Computed values

W(110) (bare) against a-Si₃N₄ terminated by NH₂ at 4.3 per nm² and NH at 4.3 per nm², initial uptake of tricarbonyl(cycloheptatriene)molybdenum after the inhibitor acetylacetone (enol) (100 Pa; a full layer wherever it stays), precursor at 10 Pa | transition-state theory on optB88-vdW//r2SCAN+rVV10 (no better than guessing on published processes) (remark: r2SCAN+rVV10 missed its lab check on sticking probabilities; first steps on ideal surfaces, not a film's selectivity; one patch of a glass that a learned potential made; the slab has a lower form; this approach missed its lab check on selectivity; uptake on W(110) is rough) | base-10 logarithm of the uptake rate on W(110) relative to Si₃N₄ at 150 °C: -12.0 | base-10 logarithm of the uptake rate on W(110) relative to Si₃N₄ at 250 °C: -10.5 | base-10 logarithm of the uptake rate on W(110) relative to Si₃N₄ at 350 °C: -9.4